Calculated properties

K2RhF6 in P-3m1
functional: PBEsol
average volume per atom: 15 A^3/atom

ZrTiPt2Si2 in Pmc21
functional: PBEsol
average volume per atom: 15 A^3/atom